First-principles data

At the TASK level, ZrGeO4 (space group I41/a) shows a calculated TASK band gap indirectness (E_dir − Eg) of 0.13 eV. At the TASK level, SrGeO3 (space group Pm-3m) shows a calculated TASK band gap indirectness (E_dir − Eg) of 0.80 eV. At the TASK level, Li2AlBO4 (space group I-4) shows a calculated TASK band gap indirectness (E_dir − Eg) of 0.29 eV. At the TASK level, InB3O6 (space group Ibam) shows a calculated TASK band gap indirectness (E_dir − Eg) of 0.39 eV. At the TASK level, GaNb3O9 (space group Pmc21) shows a calculated TASK band gap indirectness (E_dir − Eg) of 0.01 eV. At the TASK level, BeCdGe2P4 (space group I-4) shows a calculated TASK band gap indirectness (E_dir − Eg) of 0.31 eV. According to TASK, Y5ScN6 (space group C2/m) has a calculated TASK band gap indirectness (E_dir − Eg) of 0.46 eV. According to TASK, RbScO2 (space group P63/mmc) has a calculated TASK band gap indirectness (E_dir − Eg) of 0.44 eV. According to TASK, ThSiO4 (space group P21/c) has a calculated TASK band gap indirectness (E_dir − Eg) of 0.08 eV. At the TASK level, LN-type ZnSnO3 shows a calculated TASK band gap indirectness (E_dir − Eg) of 0.00 eV. According to TASK, ReSbO6 (space group P21/m) has a calculated TASK band gap indirectness (E_dir − Eg) of 0.01 eV. At the TASK level, karrooite (MgTi2O5) shows a calculated TASK band gap indirectness (E_dir − Eg) of 0.05 eV.